First-principles data

- Mg$_{4}$AgGa$_{5}$(101) surface (space group No. 123), film thickness 8.9 Å: r²SCAN (remark: doubtful: the cells may differ in a second way, such as a distortion that only some of them made, so their differences needn't come from the stated change) work function φ 3.93 eV
- Pd$_{4}$Au$_{4}$Ag, (100)-oriented film, film thickness ~8 Å, plane indexed on the ordered lattice, Cu replacing the outermost Au atoms: r²SCAN work function φ 4.74 eV
- NbMoN(100) surface (space group No. 129), film thickness 9.2 Å: HSE work function φ 3.67 eV
- Mg$_{3}$PtPd$_{2}$(101) surface (space group No. 123), film thickness 11.5 Å: MS-B86bl work function φ 3.54 eV
- SrIr$_{4}$Ga$_{2}$Ge$_{4}$(001) surface (space group No. 121), film thickness 8.9 Å: HSE work function φ 4.73 eV
- Sc6In2O (space group Fm-3m), (111) surface, 10.3 Å film: GGA-PBEsol work function φ 3.90 eV
- Sc$_{3}$IrO(10-10) surface (space group No. 167), film thickness 7.0 Å: r2SCAN+D3(BJ)-ATM work function φ 3.14 eV
- WMn$_{2}$Ga(110) surface (space group No. 225), film thickness 6.2 Å: GGA-PBEsol work function φ 4.85 eV
- Au$_{2}$Ga$_{5}$(001) surface (space group No. 15), film thickness 7.4 Å: PBEsol+D3(BJ) (remark: doubtful) work function φ 4.45 eV
- LaPdNiGe$_{2}$(100) surface (space group No. 129), film thickness 6.3 Å: r²SCAN work function φ 3.80 eV
- Zr4RhGa (space group I422), (100) surface, 6.6 Å film: HSE work function φ 3.34 eV
- Cu$_{2}$NiO$_{3}$(100) surface (space group No. 59), film thickness 7.9 Å: GGA-PBEsol (remark: not the ground state; doubtful) work function φ 4.98 eV
- Sb$_{4}$Te$_{3}$(11-20) surface (space group No. 166), film thickness 10.8 Å: HSE work function φ 4.69 eV
- InAu$_{2}$SnBi(010) surface (space group No. 12), film thickness 6.7 Å: HSE work function φ 4.27 eV
- ZrTi$_{2}$Sn$_{2}$Se$_{10}$, neutral missing titanium atom (VTi) in a sheet, 30-atom supercell: GGA-PBEsol (remark: doubtful) work function φ 5.55 eV
- SrCu, (11-20) film, about 8 Å thick, with Li for the outermost Cu: optB88-vdW work function φ 3.02 eV
- YSi2 (space group P6/mmm), (10-11) surface, 15.7 Å film: LDA work function φ 4.25 eV [measured: YSi2 (phase not stated): work function 3 eV]
- HfZr$_{2}$Cu(110) surface (space group No. 123), film thickness 4.4 Å: r²SCAN work function φ 3.94 eV
- TiNb$_{5}$(100) surface (space group No. 65), film thickness 6.9 Å: HSEsol work function φ 4.80 eV
- HfV$_{2}$SnS$_{8}$ (space group No. 6), atomically thin sheet, number of layers: 2: BEEF-vdW work function φ 6.35 eV
- K$_{2}$AlF$_{6}$(10-10) surface (space group No. 164), film thickness 9.7 Å: r²SCAN work function φ 7.75 eV
- BaMg2Ge2, (100) film, about 9 Å thick, with Cd for the outermost Mg: GGA-PBEsol work function φ 3.41 eV
- La$_{4}$Zn$_{2}$O(001) surface (space group No. 139), film thickness 7.3 Å: r²SCAN work function φ 2.27 eV
- Fe2Pd8Au, (001) film, about 12 Å thick (on the ordered crystal's own axes), with Cu for the outermost Pd: GGA-PBEsol work function φ 4.59 eV